Computed values

## C₁₂H₈AgN₅O₃ [C2, #5], external pressure of 3 GPa
SOGGA11 results
remark: doubtful
hole mass (harmonic mean over directions): 4.421 m_e

## Ge₂N₂O [Cmc2₁, #36], [010] axis strained uniaxially by -1%
GGA-PBEsol results
hole mass (harmonic mean over directions): 1.541 m_e
energy relative to the unstrained cell: 0.671 meV/atom
uniaxial stress, positive in tension: -1.335 GPa